| crystal | space group | case | functional | remark | result |
|---|---|---|---|---|---|
| intermetallic Ru2CoNi2Al5 | P4mm | neutral point defect Va_{Ni} (14-fold site), 40-atom cell | DFT-r2SCAN | - | density of states within about 0.4 eV of the Fermi level 0.418 states/eV per atom |
| 2H-YCuO2 | P63/mmc | (11-20) surface, 5.3 Å film | DFT (LDA) | doubtful: it includes the strain energy of another functional's geometry | surface energy 1.27 J/m2 |
| CaBi2O6 (calcium bismuth oxide) | P-31m | - | DFT-r2SCAN | - | hole mass (harmonic mean over directions) 3.609 m_e |
| TiHf2S5Se | Cm | - | r2SCAN+rVV10 | - | calculated smallest direct gap 0.689 eV |
| BiSbSe3 | Pmn21 | neutral O interstitial, 40-atom cell | r2SCAN+D3(BJ) | - | largest shift of a host atom 0.497 Å |
| intermetallic Hf3ZrMn2 | P4/mmm | - | DFT-HSE06 | - | density of states within about 0.4 eV of the Fermi level 0.660 states/eV per atom |
| rhombohedral antimony | - | point defect Cu_{Sb}, 1 in 32 | MS-B86bl | - | substitution energy 1.03 eV |
| intermetallic NbMo6 (10-10) | R-3 | 3.4 Å film | DFT-r2SCAN | - | mean distance to the nearest neighbour 2.452 Å; distance between the film's outermost nuclei 2.333 Å; shortest distance between two atoms 2.375 Å |
| davemaoite (calcium metasilicate) | Pm-3m | - | HISS | - | shear modulus (Hill average) 179.8 GPa; Young's modulus (Hill average) 438.3 GPa; elastic constant C11 416.6 GPa; elastic constant C12 181.3 GPa; elastic constant C44 239.0 GPa; Poisson's ratio (Hill average) 0.219 |
| intermetallic La2RuCo3 | P6_3/mmc | - | PET-OMat-S (machine-learned potential) | - | elastic constant C44 14.34 GPa; Poisson's ratio (Hill average) 0.433; longitudinal speed of sound in a polycrystal 3.449 km/s; transverse speed of sound in a polycrystal 1.186 km/s; elastic Debye temperature 156.2 K |
| NbNiGe (niobium nickel germanide) | Pnma | (100) slab, 6.2 Å film | DFT-HSE06 | - | density of states within about 0.2 eV of the Fermi level 0.823 states/eV per atom |
| Sn3Pb4Se2Te5 | Cm | - | DFT-r2SCAN | - | lattice constant b 4.499 Å |
| intermetallic Ba2Au | I4/mcm | neutral point defect Va_{Ba}, 24-atom cell | DFT-r2SCAN | - | mean outward shift of the defect site's first shell of neighbours 0.241 Å; largest shift of a host atom 1.030 Å |
| Hf2Mo2C3 (hafnium molybdenum carbide) | C2/m | (001) slab, 5.2 Å film | PBEsol+DMFT | - | largest lasting moment of a d shell in the paramagnet 0.149 μB; largest instantaneous moment of a d shell 1.750 μB; mass enhancement of the quasiparticles 1.073 |
| Au5InGe (gold indium germanide) | P4/mmm | neutral point defect Va_{In}, 28-atom cell | DFT-r2SCAN | - | density of states within about 0.4 eV of the Fermi level 0.340 states/eV per atom |
| In7As5Sb2 | I-4m2 | neutral In vacancy (site 3 of 4), 28-atom cell | DFT-r2SCAN | - | mean outward shift of the defect site's first shell of neighbours -0.503 Å; largest shift of a host atom 1.180 Å |
| MgCu2Se2 (magnesium copper selenide) | - | slab cut parallel to the (11-20) plane, about 8 Å thick (on the ordered crystal's own axes), with Te for the outermost Se | mBEEF | - | calculated band gap 0.99 eV |
| LiSrCuF6 (lithium strontium copper fluoride) | P312 | point defect Cl_{F}, 1 in 18 | DFT-HSE06 | - | calculated widest gap near the Fermi level 4.596 eV; calculated gap between filled and empty levels 2.732 eV; net spin moment of the cell 6 μB; largest spin moment on one atom 1.312 μB |
| Ti2SiN | P6_3/mmc | point defect Bi_{Si}, 1 in 8 | DFT-PBEsol | - | substitution energy 2.29 eV |
| Nb10Si6C | P-31m | neutral point defect Va_{Nb} (site 2 of 3), 34-atom cell | DFT-HSE06 | - | density of states within about 0.4 eV of the Fermi level 0.359 states/eV per atom |
| intermetallic Pt2Pd3 | I4/mmm | point defect Au_{Pd} (next to 8 Pd and 4 Pt), 1 in 15 | DFT-PBEsol | - | density of states within about 0.4 eV of the Fermi level 1.573 states/eV per atom |
| intermetallic Sc2Zn2Sn | P4/mbm | neutral point defect Sc_{Zn}, 30-atom cell, from the pure elements | r2SCAN+SOC | doubtful: it includes the strain energy of another functional's geometry | formation energy 1.84 eV |
| Zr4TiN5 | I4/m | (110) surface, 10.0 Å film | DFT-HSE06 | - | work function 2.12 eV |
| SrCu2As2 | P4/nmm | (100) surface, 6.4 Å film | DFT-r2SCAN | - | surface energy 0.77 J/m2 |
| MgGaAlSe2Te2 | C2 | - | revM06 | - | calculated band gap 3.95 eV |
| Au2Sn2Sb (gold tin antimonide) | Cmc2_1 | (010) slab, 6.3 Å film | DFT-HSE06 | - | work function 4.33 eV |
| intermetallic AuAl (100) | Pnma | 15.5 Å film | DFT-r2SCAN | - | density of states within about 0.2 eV of the Fermi level 0.257 states/eV per atom |
| intermetallic Ir2In3 | - | slab cut parallel to the (0001) plane, about 11 Å thick | DFT (LDA) | - | density of states within about 0.2 eV of the Fermi level 0.552 states/eV per atom |
| GaIn2PSb2 (100) | I-4m2 | 8.7 Å film | PET-MAD-S 1.6 (machine-learned potential) | - | surface energy 0.52 J/m2 |
| Cu2ScYO2TeSe | Imm2 | - | SevenNet-0 (machine-learned potential) | - | highest zone-centre vibration of the computed cell 532.5 cm⁻¹; energy of mixing from YScCu2O2Se2 and YScCu2O2Te2 in the P4mm structure 13.46 meV/atom |
| intermetallic Nb7Au | P4/mmm | neutral point defect Au_{Nb} (site 2 of 3), 32-atom cell, Au-rich | r2SCAN+rVV10 | - | formation energy 0.32 eV |
| intermetallic Zr2CoGa3 | P6_3/mmc | - | DFT-PBEsol | - | density of states within about 0.4 eV of the Fermi level 0.935 states/eV per atom; shear modulus (Hill average) 85.32 GPa; Young's modulus (Hill average) 213.8 GPa; elastic constant C11 242.9 GPa; elastic constant C12 89.86 GPa; elastic constant C13 90.36 GPa |